Compound & Symmetry & Functional & Remark & Enthalpy of mixing ΔH$_{mix}$ from the C2/m end members Rb$_{2}$BaCd$_{2}$Se$_{4}$ and Rb$_{2}$BaCd$_{2}$S$_{4}$ [meV per atom] \\
\hline
Rb$_{2}$BaCd$_{2}$Se$_{2}$S$_{2}$ & Cm & WC & doubtful: it includes the strain energy of another functional's geometry & 2.065 \\